First-principles data

According to r2SCAN, intermetallic NaCu3Pb5 in P6/mmm has a density of 9.21 g/cm³, an energy above competing phases of 122 meV/atom and a states at Fermi level of 0.28 per eV per atom.
At the r2SCAN level, terbium magnesium nickel hydride (Tb3Mg5Ni4H16) in R3 shows a density of 4.90 g/cm³, an energy above competing phases of 91 meV/atom and a states at Fermi level of 0.24 per eV per atom.
At the r2SCAN level, Cs2RhH5 in P4/mmm shows a density of 3.86 g/cm³, an energy above competing phases of 89 meV/atom and a cohesive energy of 2.59 eV/atom.
At the r2SCAN+rVV10 level, sodium lead lanthanum chloride (NaPbLaCl6) in P-6 shows a density of 4.42 g/cm³ and a cohesive energy of 4.05 eV/atom.